Calculated properties

Y$_3$Fe$_2$Ga$_3$O$_{12}$ (#230) / r²SCAN / energy of formation: -2.70 eV/atom